* CaMg5 [Cmmm]: DFT-r2SCAN bare Drude plasma energy 6.17 eV, unscreened plasma energy (minimum over polarisation directions) 5.98 eV, lowest plasmon excitation energy 10.40 eV, plasmonic figure of merit −ε′/ε″ at 633 nm 2.1, solar absorptance of an opaque sample 16 %, luminous transmittance T_lum for a 10 nm thin film 34 %
* SrPtBi2 [Cmcm]: r2SCAN+rVV10 interband contribution to ε2 at 0.5 eV 58, interband contribution to ε2 at 0.75 eV 45, interband contribution to ε2 at 1 eV 25, interband contribution to ε2 at 1.25 eV 21, interband contribution to ε2 at 1.5 eV 16, interband contribution to ε2 at 2 eV 12